With PBEsol ΔSCF on r²SCAN+rVV10 geometries, we obtain for a surface Zr atom (bonded to 6 O, and to N of the adsorbate; 1.5 Å below the adsorbate-free surface's top heavy atom) beside intact adsorbed HNMe2 on (-111)-oriented monoclinic ZrO2 after surface hydroxylation (4.5 × 10¹⁴ OH/cm² in bridging sites) (coverage 0.75 × 10¹⁴ cm⁻²) (remark: its lab check passed, but had no case like this; its calibration, in a metal, may not carry over; less sure for a transition metal in a compound) an EB(Zr 3d5/2) (adsorbate-free surface E_vac = 0, calibrated to one experimental line) of 185.53 eV.
Calculations on isolated Sc atom on substrate-free single-layer h-BN with a 21.8° misorientation tilt boundary of pentagons and heptagons having homonuclear N-N bonds with RPBE on r²SCAN+rVV10 geometries (remark: not checked against measurements; the highest hop lies on one face, not in the crossing) yield a ΔE‡ for passage through the sheet from the most stable site of 4.12 eV.
Calculations on the reaction C-C + HBr → C-Br + H-C of one molecule with one C-C bond in hydrogenated amorphous carbon (a-C:H, 36 at.% H, C96H54 cell) (at one 1.58 Å bond picked for a low transition state, with the attacked C bonded to 4 C, and the leaving C to 1 H and 2 C at angles of 110° and 125° to the bond, at the transition state) with r²SCAN+rVV10 (remark: the glass is a bond-switching model; a higher saddle may lie on the way) yield an imaginary frequency (rest of the glass fixed) of 42 cm-1, a separation between the attacked C and the departing C of 2.82 angstrom, a distance between the attacked C and the Br of the molecule of 2.66 angstrom, a separation of the migrating hydrogen from the molecule-derived bromine of 2.64 angstrom and a C(leaving)–H(transferred) distance of 1.08 angstrom.
With DD-RSH-CAM, we obtain for Br on O's site in YAG (Y3Al5O12) [Ia-3d] (remark: a lower state may be missing; this method missed its lab check on levels) a zero-phonon line energy E_ZPL for capture of an electron by the defect with charge +2 of 5.73 eV, a lattice relaxation energy for electron capture by the +2 charge state of 1.47 eV, an average phonon energy for electron capture in charge state +2 of 67 meV, a classical CC-diagram barrier to nonradiative electron trapping by a defect of charge +2 of 3.09 eV, a luminescence band maximum for radiative capture of an electron by the defect with charge +2 of 4.26 eV and a free-to-bound emission linewidth at 300 K (electron capture in charge state +2) of 0.80 eV.
With DFT (r2SCAN), we obtain for Y diffusing by the vacancy mechanism in Ru2Al3 [I4/mmm, no. 139] (Al-site substitutional–vacancy pair, vacancy also on the Al site) (remark: not checked against measurements; an upper bound; activation energies built on it missed their lab check) a migration energy in the (001) plane of 1.83 eV, an Em (3D), upper bound of 4.00 eV and an energy of the highest solute–vacancy exchange transition state above the lowest-energy solute–vacancy pair of 0.33 eV.
Calculations on Cu_La in hexagonal lanthanum oxide [P-3m1, no. 164] (charge +1, spin 1/2, about C1 symmetry, nucleus: La with 7 O at 2.33 to 2.78 Å, 2.78 Å from the atom with the most spin) with DD-PBE0 on HSE06 geometries (remark: a lower, rearranged state exists; the isotropic part lacks core polarization) yield a ¹³⁹La isotropic hyperfine coupling constant of -12.1 MHz and a ¹³⁹La dipolar hyperfine term A_dip (A∥ = A_iso + 2A_dip) of -1.04 MHz.
Calculations on the etch step CF3I(g) → CF3 (on 1 O and 2 Sr) + I (on 2 Sr), with the surface's Ti-O, Sr-O and Sr-O parted (CF3I breaking its C-I bond) on adsorbate-free, SrO-terminated (001) slab of tetragonal SrTiO3 (1.21 nm² slab cell) with ωB97M-V//r²SCAN+rVV10 (remark: not checked against measurements) yield an intrinsic barrier from the adsorbed state of 1.96 eV, an ETS relative to the separated reactants of 1.16 eV and a reverse reaction barrier of 4.92 eV.
Calculations on the band of the scissor of NH2 bonded to Si (one mode per cell) at the reacting site before the step N-H* + B2H6 → N-B2H5* + H2 on β-Si3N4(0001) with 6.0 NH2 and 6.0 NH per nm² (1.5 nm² cell) with rev-vdW-DF2 (remark: such values missed their lab check in r2SCAN+rVV10) yield a harmonic frequency of 1479 cm-1.
With r²SCAN on HSE06 geometries, we obtain for Tc on Mg's site in MgO [Fm-3m] (charge +3, spin 1, about D4h symmetry, nucleus: Tc with 6 O at 1.93 to 2.01 Å, part of the defect and with the most spin) (remark: not checked against measurements) a quadrupole coupling constant CQ of ⁹⁹Tc of 30.3 MHz.
With hybrid DFT (HSE06), we obtain for Rh_Ga in Ga7AlAs8 [F-43m, no. 216] (ordered alloy, Wyckoff position 4a, coordinated by 4 As at an average distance of 2.46 Å) a closest rhodium–arsenic distance, charge state -2 of 2.40 angstrom and a Δr(Rh) from the lattice site, q = -2 of 0.12 angstrom.
With DFT (r2SCAN), we obtain for La_Hf-C_O in m-hafnium oxide (O site with 3 Hf ligands, mean bond length 2.08 Å, net spin moment 2 μB when the charge is +1 and 1 μB when it is 0, metastable geometry at charge 0) (remark: it has rearranged away from the named sites; one charge is never the lowest (negative U)) a ΔQ in the one-dimensional configuration coordinate diagram (+1/0) of 3.33 amu^½ Å and a largest atomic displacement between the +1 and 0 charge states of 0.17 angstrom.
Calculations on the reaction Si-O + CH3OH → Si-OCH3 + H-O of one molecule with one Si-O bond in amorphous phase of La2Si2O7 (at one 1.62 Å bond picked for a low transition state, with the attacked Si bonded to 4 O, and the leaving O to 1 Si and 2 La at angles of 85° and 125° to the bond, at the transition state) with r²SCAN+rVV10 (remark: a learned potential made the glass; other bonds change too) yield a distance between the attacked Si and the leaving O of 1.88 angstrom, a distance between the attacked Si and the O of the molecule of 1.78 angstrom, a separation of the migrating hydrogen from the molecule-derived oxygen of 1.93 angstrom and an O(leaving)–H(transferred) distance of 0.98 angstrom.
With optB88-vdW//rev-vdW-DF2, we obtain for CHOH* → HCO* + H* on Rh(100) (remark: not checked against measurements) a ΔE of reaction with adsorbates at infinite separation of -0.67 eV.
Calculations on the gas-phase ligand-exchange reaction Al(CH3)2Cl + SnCl4 → Al(CH3)Cl2 + Sn(CH3)Cl3 with r²SCAN-D4//ωB97X-D3(BJ) (remark: not checked against measurements) yield an enthalpic barrier at 298 K from infinitely separated reactants along the singlet reaction path of -12.9 kJ mol⁻¹.
Calculations on the removal of one surface atom as Si(g) on initially bare 4H-SiC(11-20) slab + 14.9 O nm⁻² (1.07 nm² slab cell) with RPBE//r²SCAN+rVV10 (remark: not checked against measurements; a lower structure may exist; a rebuilt layer, which a real surface needn't reach; an upper bound) yield an E_removal (easiest site found, any ligands from the surface) of 6.18 eV.
With PW6B95-D3(BJ)//ωB97X-D3(BJ), we obtain for the product complex (PC) of the gas-phase ligand-exchange reaction PtCl2(CO)2 + Al(N(CH3)2)3 ⟶ Pt(N(CH3)2)Cl(CO)2 + Al(N(CH3)2)2Cl (total electron spin 0) (remark: not checked against measurements) an enthalpy change from the free reactants at 298 K of -150.5 kJ mol⁻¹.
With RPBE, we obtain for O diffusion along the coincidence interface of Ru(0001) with β-Si3N4(0001) (surface cell ratio 25:3, misorientation 30°, ε1 = 2.6% and ε2 = 2.6% in Si3N4) (remark: the same calculation in r2SCAN missed its lab check; an idealized interface) a segregation energy relative to the most stable site in bulk Ru (negative = favourable) of -3.15 eV.
With RPBE on rescaled r²SCAN geometries, we obtain for a free-standing [111] nanowire (d = 0.87 nm) of osmium monosilicide [Pm-3m, no. 221] (24-atom Os12Si12 repeat unit) a density of states at the Fermi level of 0.940 states/(eV atom).
With transition-state theory with Eckart tunneling on PBE0-D3(BJ)//ωB97X-D3(BJ), we obtain for the homogeneous gas-phase protolytic reaction between SiH(CH3)3 and PH3 producing CH3Si(CH3)2PH2 and H2 (remark: the same calculation in ωB97M-V missed its lab check on rates) a log10 k at 100 °C (high-pressure limit, k in cm³ molecule⁻¹ s⁻¹) of -44.2, a log10 k at 200 °C (high-pressure limit, k in cm³ molecule⁻¹ s⁻¹) of -37.9, a log10 k at 300 °C (high-pressure limit, k in cm³ molecule⁻¹ s⁻¹) of -33.6 and a log10 k at 400 °C (high-pressure limit, k in cm³ molecule⁻¹ s⁻¹) of -30.5.
Calculations on the recoil ejection of WO from the surface of O-modified W(110) (4.7 O nm⁻² added to the bare surface) (whole WO group kicked away from the surface along its normal, ligands shared with neighbours included, 10 W-W, 1 W-O and 2 O-W surface bonds, W 1.15 Å below the topmost atom, 0.85 nm² slab cell at 0 K, single trajectory, 16.07 eV recoil, fragment = kicked atoms and clinging ligands, less whatever has broken away) with r²SCAN molecular dynamics yield a force pulling the departing fragment back at t = 14.51 fs of 5.99 eV/Å, a force pulling the departing fragment back at t = 29.15 fs of 3.39 eV/Å, a force pulling the departing fragment back at t = 44.85 fs of 4.19 eV/Å, a force pulling the departing fragment back at t = 62.08 fs of 4.50 eV/Å, a force pulling the departing fragment back at t = 80.08 fs of 2.68 eV/Å and a force pulling the departing fragment back at t = 104.08 fs of 3.81 eV/Å.
Calculations on an In atom (bonded to 5 O; to 6 O without the defect; 2.39 Å from the defect) at an O vacancy with one H 2.3 Å away (charge -1; as H on metal; the missing O was bonded to 2 In and 2 Ga; the metals nearest to the vacant site are In at 1.8 Å, Ga at 2.2 Å, In at 2.4 Å, Ga at 2.4 Å and In at 2.8 Å) in amorphous oxide with a metal composition of In:Ga:Zn = 3:2:1 with DFT (r2SCAN) (remark: such values missed their lab check, which had only other elements; a learned potential made the glass; metals trap two of the electrons, and in HSE06 such forms are almost never as stable as charge +1) yield a ¹¹⁵In quadrupolar coupling constant C_Q of 155 MHz and an EFG asymmetry parameter η of 0.34.
With transition-state theory on r²SCAN+rVV10 with PBEsol's prefactor, we obtain for a single Cu atom adsorbed on a pseudomorphic Ni bilayer on Ru(0001) (remark: not checked against measurements; a lower route may have been missed; a lower site may have been missed; the adatom is metastable, as it's lower once it enters or rearranges the surface; it's partly embedded in the top layer; the added element's arrangement is assumed; the prefactor is assumed, and may be tenfold off) a kex per path, adatom ↔ surface atom (T = 25 °C) of 3e+09 s⁻¹, a kex per path, adatom ↔ surface atom (T = 100 °C) of 1.3e+10 s⁻¹, a kex per path, adatom ↔ surface atom (T = 250 °C) of 7.1e+10 s⁻¹ and a kex per path, adatom ↔ surface atom (T = 400 °C) of 1.8e+11 s⁻¹.
With hybrid DFT (HSE06), we obtain for Hf on Al's site next to N on O's site in alpha-Al2O3 [R-3c] (in its lowest form at each charge) (remark: the supercell may bias an open shell's anisotropy; not checked against measurements) a P_min (q = -1, EF at VBM), lowest principal value of the elastic dipole tensor Pij (P > 0 for expansion) of 13.3 eV, a second-largest principal value of the elastic dipole tensor Pij at q = -1 with the Fermi level at the valence band edge (positive sign for expansion) of 26.2 eV and a largest principal value of the elastic dipole tensor in charge state -1 with the Fermi level at the VBM (positive for lattice expansion) of 31.5 eV.
With HSE06 on r²SCAN geometries, we obtain for a Ga atom (bonded to 5 O at 1.86 to 1.97 Å) in amorphous Ga-Zn oxide (Ga:Zn = 2:1) (defect-free, quenched sample 6) (remark: such values missed their lab check; a learned potential made the glass) a ⁷¹Ga QCC (C_Q) of -4.6 MHz.
Calculations on SiHI2 adsorbed on Si-terminated IrSi(011) (axes b < a < c) precovered with 4.4 PF3 per nm² (1.57 nm² cell) with optB88-vdW//rev-vdW-DF2 (remark: the same calculation in rev-vdW-DF2 missed its lab check on clean surfaces; an adsorbed state may be short-lived) yield an E_f [HI(g)/SiH4(g)/H2(g) reference] of -1.43 eV and a ΔE_ads relative to the clean surface (positive = weaker adsorption) of 1.95 eV.
With RPBE on rescaled PBEsol geometries, we obtain for the (40-41) cobalt surface [P63/mmc, no. 194] (non-reconstructed, misoriented from (10-10), terraces capped by a narrowly spaced plane pair, second most energetically favorable edge termination at the PBEsol level, its lowest-coordination site being Co with 6 nearest neighbors) (remark: not checked against measurements) a workfunction of 4.31 eV. As measured, Co (phase not stated) has a work function of 5 eV (clean surface in vacuum).
Calculations on IrCp(CO)2 adsorbed on Ir(211) precovered with 7.7 CO per nm² (slab cell with a surface area of 1.82 nm²) with RPBE//rev-vdW-DF2 (remark: the same calculation in rev-vdW-DF2 missed its lab check on clean surfaces; an adsorbate's ring lies on the surface, and has nearly left its metal; an adsorbed state may be short-lived) yield an Ead (negative = bound) of 0.72 eV.
With r²SCAN+rVV10 on r²SCAN geometries, we obtain for an Sc atom inserted into amorphous Si2N2O (charge state q = +2, electron chemical potential at midgap, average over the cells' most stable sites) (remark: not checked against measurements; a learned potential made the glass; charge or spin leaves the guest in some cells; the guest binds to a flaw of the glass in some cells; the glass settled further in some cells) a solution energy with bulk scandium as the reference state of -0.25 eV and a solution energy relative to an isolated Sc atom of -4.45 eV.
Calculations on the ligand transfer F* + AlCl(CH3)2 → CH3* + AlFCl(CH3), which hands CH3 to a top Zn atom (originally bonded to 5 F; already with 1 CH3 in place of as many F) on ZnF2(110) slab (1.65 nm² slab cell) with rev-vdW-DF2//r²SCAN+rVV10 (remark: r2SCAN+rVV10 missed its lab check on barriers; a higher saddle may lie on the way; a lower path may exist; other bonds change too; the barrier may be largely the molecule's release from another site; the ligand ends on another atom) yield an overall barrier including desorption (largest rise from any state to a later one) of 2.01 eV.
With DFT (r2SCAN), we obtain for an O atom (bonded to 2 In and 2 Zn; 3.37 Å from the defect) at interstitial H (charge +1; as a hydroxyl; nearest metals Zn at 2.5 Å, In at 2.6 Å, Zn at 2.7 Å, Ga at 2.9 Å and Zn at 2.9 Å) in amorphous oxide with a metal composition of In:Ga:Zn = 2:1:1 (remark: not checked against measurements; a learned potential made the glass; includes a lasting rearrangement of the glass; without the cell's charged background, about 0.2 eV higher per unit of positive charge; with the core hole its sign may differ) an initial-state O 1s core-level binding energy shift relative to the O average in the defect-free film of -0.27 eV and an initial-state oxygen 1s core-electron binding energy minus that of the same atom without the defect of 0.18 eV.
With rev-vdW-DF2, we obtain for the band of the wag of GeH2 bonded to Ge (mixed with the wag of H bonded to Ge and Si; the higher in wavenumber of 2 such; one mode per cell) at the reacting site after the step Ge2H6(g) → Ge2H5* + H* (at the two atoms of one dimer (bare Ge and bare Ge)) on clean Si(001)-2×1 (2.4 nm² cell) (remark: the product may have lower forms) a harmonic frequency of 712 cm-1.
With DD-r²SCAN, we obtain for Os_Ti in rutile (titanium dioxide) (spin state with total moment 3 μB for defect charge +1 and 2 μB for defect charge 0) (remark: the carrier changes its orbital on the way; depends on the cell's size; from an extrapolated curve; such barriers missed their lab check, and real ones can be far lower) a classical electron capture barrier at charge +1 from the configuration coordinate diagram of 0.02 eV.